Computed values

[diffusion Monte Carlo on cohesion (with LDA's fixed nodes, against r2SCAN+rVV10)] CaC2-III: DMC correction to E_coh = -0.10 eV per atom